DFT results

formula  symmetry  system  functional  defect's donor level by DD-RSH-CAM, below the conduction-band bottom [eV]  defect's acceptor level by DD-RSH-CAM, above the valence-band top [eV]  distance of the anion vacancy's deepest level from a band edge, by DD-RSH-CAM [eV]
PtHgS2  P21/c, No. 14  vacancy on the S sublattice  the study of a defect in DD-RSH-CAM (with r²SCAN+rVV10's lattice and size correction)  1.82  1.70  0.43